LDA+U run on TmCo₂Ge₂(100) (I4/mmm), d_slab = 3.9 Å (remark: doubtful) finished: vacuum work function = 4.5 eV
PBEsol+SOC run on Mn5Fe2 (C2/c), (001) surface, 6.2 Å film (remark: doubtful) finished: vacuum work function = 4.2 eV
r²SCAN run on VMnAl₂, thin (110)-oriented layer, ~12 Å thick (remark: doubtful) finished: vacuum work function = 4.5 eV
GGA-PBEsol run on ScWO₄(010) (Cmmm), d_slab = 3.5 Å finished: vacuum work function = 3.7 eV
rev-vdW-DF2 run on NbTi₂Te₆ (C2/m), two-dimensional crystal, layer count 1 finished: vacuum work function = 4.9 eV
HSE run on LaHf₂Ir₂(100) (I4/mmm), d_slab = 8.9 Å finished: vacuum work function = 3.5 eV
HSE run on Mg₄La₂NiAu(110) (Amm2), d_slab = 9.7 Å finished: vacuum work function = 3.4 eV
r²SCAN run on Co, thin (0001)-oriented layer, approx. thickness 10 Å, Fe instead of the outermost Co finished: vacuum work function = 5.1 eV
HSE run on Ga2Sn2Bi (P4/mbm), (100) surface, 8.6 Å film finished: vacuum work function = 4.2 eV
HSE run on YMn2GeSi, (100) film, about 8 Å thick, with Re for the outermost Mn finished: vacuum work function = 4.4 eV
rev-vdW-DF2 run on NbW₂S₃Te₃ (Cm), two-dimensional crystal, layer count 1 (remark: doubtful) finished: vacuum work function = 5.0 eV
GGA-PBEsol run on TiAlNb2C4 (C2/m), (010) surface, 4.6 Å film finished: vacuum work function = 4.3 eV